DFT results

| Crystal | Symmetry | Functional | Result |
|---|---|---|---|
| monoclinic Cr₂K₃MnSe₆ | C2/m | r²SCAN | occupation n_3p per K atom 6.0; centroid of the occupied K 3p PDOS (EF = 0) -14.54 eV; occupation n_3d per Mn atom 5.2; centroid of the occupied Mn 3d PDOS (EF = 0) -3.48 eV; occupation n_3d per Cr atom 4.7; centroid of the occupied Cr 3d PDOS (EF = 0) -2.37 eV |
| tetragonal PS₃Sc₄ | I4/mmm | r²SCAN | occupation n_3d per Sc atom 1.9; centroid of the occupied Sc 3d PDOS (EF = 0) -3.64 eV; occupation n_3p per P atom 4.1; centroid of the occupied P 3p PDOS (EF = 0) -3.73 eV; occupation n_3p per S atom 4.8; centroid of the occupied S 3p PDOS (EF = 0) -5.51 eV |
| monoclinic O₁₅Rb₂Si₆Ti | Cc | r²SCAN | occupation n_2p per O atom 5.2; band center ε_2p − E_VBM of occupied O states -2.74 eV |
| tetragonal Ir₉RhW₂ | P4/mmm | r²SCAN | occupation n_5d per W atom 4.8; centroid of the occupied W 5d PDOS (EF = 0) -4.09 eV; occupation n_4d per Rh atom 8.2; centroid of the occupied Rh 4d PDOS (EF = 0) -2.89 eV; occupation n_5d per Ir atom 7.8; centroid of the occupied Ir 5d PDOS (EF = 0) -3.90 eV |
| tetragonal K₄Nb₈O₃₄P₄Si | P4̄m2 | r²SCAN | occupation n_3p per K atom 6.0; band center ε_3p − E_VBM of occupied K states -11.57 eV; occupation n_4d per Nb atom 2.5; band center ε_4d − E_VBM of occupied Nb states -4.04 eV; occupation n_3p per Si atom 0.9; band center ε_3p − E_VBM of occupied Si states -3.67 eV |
| L10 GaTi | P4/mmm | r²SCAN | occupation n_3d per Ti atom 3.0; centroid of the occupied Ti 3d PDOS (EF = 0) -1.49 eV; occupation n_4s per Ga atom 1.1; centroid of the occupied Ga 4s PDOS (EF = 0) -7.01 eV; occupation n_4p per Ga atom 2.4; centroid of the occupied Ga 4p PDOS (EF = 0) -3.26 eV |
| triclinic C₂H₄N₈O₆ | P1̄ | r2SCAN+rVV10 | occupation n_2p per C atom 2.3; band center ε_2p − E_VBM of occupied C states -5.55 eV; occupation n_1s per H atom 0.5; band center ε_1s − E_VBM of occupied H states -6.11 eV; occupation n_2p per O atom 4.3; band center ε_2p − E_VBM of occupied O states -3.18 eV |
| orthorhombic Cu₂Mo(NH₃)₄(CN)₈ | Fdd2 | r2SCAN+rVV10 | occupation n_2p per N atom 3.9; band center ε_2p − E_VBM of occupied N states -4.98 eV; occupation n_1s per H atom 0.4; band center ε_1s − E_VBM of occupied H states -7.64 eV |
| triclinic MnO₈P₂Zn₂ | P1̄ | r2SCAN+U | occupation n_3d per Zn atom 10; band center ε_3d − E_VBM of occupied Zn states -5.06 eV; occupation n_3d per Mn atom 5.1; band center ε_3d − E_VBM of occupied Mn states -2.83 eV; occupation n_3p per P atom 1.0; band center ε_3p − E_VBM of occupied P states -6.38 eV |
| LiBaB9O15 | R3c | r²SCAN | occupation n_5p per Ba atom 6.0; band center ε_5p − E_VBM of occupied Ba states -9.92 eV; occupation n_2p per B atom 1.1; band center ε_2p − E_VBM of occupied B states -4.79 eV; occupation n_2p per O atom 4.9; band center ε_2p − E_VBM of occupied O states -2.92 eV |
| orthorhombic AgAl₂Au₂MgY₃ | Amm2 | r²SCAN | occupation n_3p per Al atom 2.6; centroid of the occupied Al 3p PDOS (EF = 0) -2.51 eV |
| tetragonal Ag₂Pd₉Sn | P4/mmm | r²SCAN | occupation n_5p per Sn atom 2.4; centroid of the occupied Sn 5p PDOS (EF = 0) -4.31 eV |
| monoclinic Fe₃O₁₄P₄Pb | P2₁/c | r2SCAN+U | occupation n_6s per Pb atom 2.0; band center ε_6s − E_VBM of occupied Pb states -6.70 eV; occupation n_6p per Pb atom 0.8; band center ε_6p − E_VBM of occupied Pb states -5.41 eV; occupation n_3d per Fe atom 6.2; band center ε_3d − E_VBM of occupied Fe states -3.31 eV |
| La5Au | Cm | r²SCAN | occupation n_5d per La atom 2.3; centroid of the occupied La 5d PDOS (EF = 0) -0.95 eV; occupation n_4f per La atom 0.1; centroid of the occupied La 4f PDOS (EF = 0) -0.78 eV; occupation n_5d per Au atom 9.5; centroid of the occupied Au 5d PDOS (EF = 0) -4.84 eV |
| hexagonal AuGeY | P6₃mc | r²SCAN | occupation n_4p per Ge atom 3.3; centroid of the occupied Ge 4p PDOS (EF = 0) -3.66 eV |
| trigonal AgCdCl₆Rh | P3̄1c | r²SCAN | occupation n_4d per Ag atom 9.9; band center ε_4d − E_VBM of occupied Ag states -1.92 eV; occupation n_4d per Cd atom 10; band center ε_4d − E_VBM of occupied Cd states -7.51 eV; occupation n_4d per Rh atom 7.6; band center ε_4d − E_VBM of occupied Rh states -2.15 eV |